{"compound": "In2F3", "space_group": "C2/m, no. 12", "system": "(010) face, 8.6 Å film", "method": "DFT-r2SCAN", "EA [eV]": 3.59}
{"compound": "MgCu2SiS2Se2", "space_group": "Fmm2, no. 42", "system": "(110) face, 5.5 Å film", "method": "BEEF-vdW", "valence band maximum below the vacuum level [eV]": 6.08}
{"compound": "MgAu2O4", "space_group": "C2/c, no. 15", "system": "neutral Au-site vacancy, 28-atom cell", "method": "HLE17", "net spin magnetic moment per cell [μ_B]": 3, "largest local magnetic moment (spin contribution) [μ_B]": 0.775}
{"compound": "hcp Fe", "space_group": "P63/mmc", "system": "Ga substituting for Fe, 1 in 36", "method": "DFT-r2SCAN", "average DOS within approximately ±0.4 eV of the Fermi level [states/eV per atom]": 0.947, "DOS spin polarization near EF [%]": -69.36, "net spin magnetic moment per cell [μ_B]": 97.25, "largest local magnetic moment (spin contribution) [μ_B]": 2.918}
{"compound": "TiGa2", "system": "(001)-cut slab, about 12 Å thick, with Ge for the outermost Ga", "method": "DFT-HSE06", "E_vac − EF [eV]": 3.89}
{"compound": "RuSeTe", "space_group": "P21/c", "method": "DFT-PBEsol", "calculated width of the largest electronic gap close to EF [eV]": 0.500, "calculated E_LUMO − E_HOMO [eV]": 0.500}
{"compound": "TbPtP", "space_group": "P-6m2, no. 187", "method": "DFT-r2SCAN", "average DOS within approximately ±0.2 eV of the Fermi level [states/eV per atom]": 0.794, "⟨vF⟩ [10⁵ m/s]": 2.017, "DOS spin polarization near EF [%]": -55.96, "largest local magnetic moment (spin contribution) [μ_B]": 6.010}
{"compound": "SrLa2S2F4", "space_group": "I4/mmm, no. 139", "system": "(100) face, 6.0 Å film", "method": "DFT-r2SCAN", "γ_surf [J m⁻²]": 0.97}
{"compound": "Ti5Co3Al2", "space_group": "P4/mmm, no. 123", "system": "(110) face, 4.0 Å film", "method": "DFT-r2SCAN", "remark": "doubtful", "net spin moment [μB per atom]": 0.09}
{"compound": "InAl4P4As", "space_group": "Imm2", "system": "(010) surface, 7.9 Å film", "method": "r2SCAN+D4", "γ_surf [J m⁻²]": 1.01}
{"compound": "1T-PtSe2", "space_group": "P-3m1, no. 164", "system": "Y on the Pt site, 1 in 9", "method": "DFT-r2SCAN", "remark": "doubtful: it includes the strain energy of another functional's geometry", "substitution energy E_sub [eV]": -2.79}
{"compound": "CdHg2Zn2S5", "space_group": "Cm, no. 8", "method": "DFT-HSE06", "excess enthalpy over a mechanical mixture of Cm Hg3Zn2S5 and Cm Cd3Zn2S5 [meV/atom]": 0.633}
{"compound": "VNbO4", "space_group": "C2/m", "system": "(110) surface, 7.3 Å film", "method": "PBEsol+DMFT", "calculated bandgap [eV]": 1.07}
{"compound": "L12 PdCu3", "method": "HISS", "average DOS within approximately ±0.2 eV of the Fermi level [states/eV per atom]": 0.239, "⟨vF⟩ [10⁵ m/s]": 10.68}
{"compound": "YMnCrSi2", "space_group": "I-4m2, no. 119", "system": "Cu on the Mn site, 1 in 5", "method": "optB88-vdW", "average DOS within approximately ±0.4 eV of the Fermi level [states/eV per atom]": 0.699, "DOS spin polarization near EF [%]": 0.27, "net spin magnetic moment per cell [μ_B]": 1.749, "largest local magnetic moment (spin contribution) [μ_B]": 2.614}
{"compound": "GaI2", "space_group": "C2, no. 5", "system": "(100) face, 8.2 Å film", "method": "HSE12s", "remark": "doubtful: it includes the strain energy of another functional's geometry", "γ_surf [J m⁻²]": 0.03}
{"compound": "Cu2SeTe", "space_group": "I-42d, no. 122", "method": "MGGAC", "average DOS within approximately ±0.4 eV of the Fermi level [states/eV per atom]": 0.727}
{"compound": "In3GaS4", "space_group": "P2/m, no. 10", "method": "DFT-r2SCAN", "a-axis length [angstrom]": 4.780, "b-axis lattice constant [angstrom]": 3.875, "c [angstrom]": 20.77}
{"compound": "Nb3B2", "space_group": "P4/mbm, no. 127", "method": "DFT-r2SCAN", "a-axis length [angstrom]": 6.208, "c [angstrom]": 3.292, "experiment": "a = 6.185, c = 3.28 Å (tetragonal)"}
{"compound": "Y6C2PS3", "space_group": "C2/m, no. 12", "method": "vdW-DF2", "remark": "doubtful: it includes the strain energy of another functional's geometry", "formation energy per atom [eV per atom]": -1.73}
{"compound": "Pt5Cu", "space_group": "C2/m, no. 12", "system": "(100) face, 11.6 Å film", "method": "MACE-MPA-0 (machine-learned potential)", "γ_surf [J m⁻²]": 1.82}
{"compound": "Ti2Cl3I3", "space_group": "Amm2, no. 38", "system": "neutral Cl-on-I antisite (site 1 of 2), 32-atom cell, from the pure elements", "method": "DFT (LDA)", "remark": "doubtful: it includes the strain energy of another functional's geometry", "defect formation energy [eV]": -0.79}
{"compound": "Fe5Co6Si", "space_group": "Immm", "system": "(001) surface, 17.7 Å film", "method": "HSE12s", "remark": "doubtful: it includes the strain energy of another functional's geometry", "γ_surf [J m⁻²]": 2.74}
{"compound": "BaCoO2", "space_group": "P3_121, no. 152", "system": "neutral H in an interstitial position, 36-atom cell", "method": "DFT-r2SCAN", "net spin magnetic moment per cell [μ_B]": 26, "largest local magnetic moment (spin contribution) [μ_B]": 2.527}